Simulation summary

When TlGaCl4 [Pnma] is calculated with r²SCAN, the formation energy is -1.37 eV per atom. When Sb2AsS2 [C2/m] is calculated with the Bethe-Salpeter equation for an X-ray absorption spectrum (on r2SCAN's bands) (remark: at one of S's 2 sites), the BSE-calculated cross-section σ at the first peak of the sulfur K-edge NEXAFS spectrum is 0.34 Mb. When MgCo2Mn2O8 [No. 44] is calculated with Boltzmann equation in r2SCAN+U (remark: without scattering by spins), the lattice thermal conductivity anisotropy κ_max/κ_min at 300 K (r2SCAN+U, BTE) is 1.16, the lattice thermal conductivity along the least conductive direction at 300 K (BTE, r2SCAN+U) is 41.68 W/m-K, the average lattice thermal conductivity at 300 K from the Boltzmann transport equation with r2SCAN+U is 44.08 W/m-K and the mean phonon thermal conductivity κph at 300 K and 20 nm grain size calculated using r2SCAN with a Hubbard U correction is 7.8 W/m-K. When LiSc2O3 [No. 65] is calculated with r²SCAN, the electrical resistivity at 300 K is 23.5 micro-ohm cm. We ran PBEsol on rock salt zirconium monoarsenide and found that its resistivity of a square wire of width 8 nm at 300 K is 40.6 micro-ohm cm. When L10 MnGa [No. 123] is calculated with r2SCAN+rVV10, the ρ is 7.43 g/cm^3, the E_hull (compound itself excluded from the hull) is -56 meV per atom, the E_coh is 3.50 eV per atom and the DOS at the Fermi level is 0.33 per eV per atom. When SrCu4Si [No. 65] is calculated with r²SCAN, the ρ is 6.52 g/cm^3, the E_hull (compound itself excluded from the hull) is 47 meV per atom, the E_coh is 3.84 eV per atom and the DOS at the Fermi level is 0.42 per eV per atom. We ran r2SCAN+rVV10 on BiGaSe3 [No. 11] and found that its bulk modulus K is 25 GPa. We ran r²SCAN on ZrTi2 [P6/mmm] and found that its formation energy is 0.03 eV per atom. We ran r²SCAN on Li8CaZn4 [No. 139] and found that its net magnetic moment μ is 0.00 μB/atom. We ran r2SCANh on Ag2CdO4 [No. 141] and found that its high-frequency dielectric constant ε∞ is 5.99, its min ω_opt(Γ) is 40 cm-1 and its highest optical phonon frequency for q → 0 including the nonanalytic term is 660 cm-1. When BaSn2 [No. 164] is calculated with r²SCAN, the ρ is 5.74 g/cm^3, the E_hull (compound itself excluded from the hull) is -50 meV per atom and the DOS at the Fermi level is 0.04 per eV per atom. When TmMnGe [No. 62] is calculated with r²SCAN, the ρ is 8.57 g/cm^3, the E_hull (compound itself excluded from the hull) is -17 meV per atom and the DOS at the Fermi level is 0.56 per eV per atom. When ZrTe2 [P-3m1] is calculated with vdW-DF3-opt2, the ρ is 6.50 g/cm^3, the E_hull (compound itself excluded from the hull) is -50 meV per atom and the DOS at the Fermi level is 0.33 per eV per atom. Experiment gives ZrTe2 (P-3m1) a density of 6.38 g/cm³. When a (1 0 1) slab of V2B [No. 140] is calculated with r²SCAN, the vacuum work function is 3.59 eV. When ordered In0.5Al0.5P [No. 115] is calculated with ensemble Monte Carlo (on r2SCAN's valleys corrected by HSE06), the drop in electron drift velocity from its peak to its value at twice the peak field at 600 K is 14 %, the maximum electron drift velocity (T = 600 K) is 0.844 10⁷ cm/s, the applied field at 600 K needed to bring electrons to 90% of their highest drift velocity is 96 kV/cm, the Monte Carlo electron mobility along the field at 600 K is 120 cm²/Vs, the average electron energy at 100 kV/cm and 600 K is 0.160 eV and the electron ⟨v⟩ over the first 50 nm travelled at F = 100 kV/cm and T = 600 K is 0.78 10⁷ cm/s.